We ran PBEsol (partly with r2SCAN force constants) + T-matrix and Boltzmann transport on Ti on Ga's site in zinc-blende GaAs (F-43m) (charge +1, no free-carrier scattering, 1e20 defects/cm³) (remark: the same calculation in r2SCAN missed its lab check on dopants that give free carriers; the defect's scattering is probably a little low; from a small supercell, whose images affect the defect strongly) and found that its average phonon-defect relaxation rate 1/τ at 0.5 THz, force-constant change only is 0.097 ns⁻¹, its average phonon-defect relaxation rate 1/τ at 1 THz, force-constant change only is 2.3 ns⁻¹, its average phonon-defect relaxation rate 1/τ at 1.5 THz, force-constant change only is 23 ns⁻¹, its average phonon-defect relaxation rate 1/τ at 2 THz, force-constant change only is 63 ns⁻¹, its average phonon-defect relaxation rate 1/τ at 3 THz, force-constant change only is 41 ns⁻¹ and its average phonon-defect relaxation rate 1/τ at 4 THz, force-constant change only is 10 ns⁻¹. We ran r2SCAN+rVV10 on a surface Zr atom (bonded to 5 F and 4 O; 2.1 Å below the surface's top heavy atom; one of 3 alike) of fluorinated monoclinic ZrO2(-111), with 18.0 F per nm² (remark: the surface is metastable, as it has a lower form) and found that its shortest Zr–F bond length is 1.90 Å, its max. Zr-F bond distance is 2.37 Å, its shortest Zr–O bond length is 2.16 Å and its max. Zr-O bond distance is 2.56 Å. When aqueous [CdCl(OH)(H2O)3] (distorted trigonal bipyramidal, singlet) is calculated with B3LYP-D4/C-PCM with no outer waters, the cadmium–chlorine bond length is 2.454 Å, the Cd–O(hydroxo) bond length is 2.124 Å, the shortest Cd–O(water) distance is 2.397 Å and the greatest cadmium–oxygen bond length to an aqua ligand is 2.475 Å. We ran RPBE on rescaled rev-vdW-DF2 geometries on out-diffusion of boron at the stepped (321) surface of molybdenum (1.8 × 10¹⁴ B atoms/cm², migration from the most favorable site 2.15–4.3 Å deep to the most favorable one no deeper than 2.15 Å) (remark: not checked against measurements) and found that its ZPE-uncorrected overall barrier is 1.25 eV.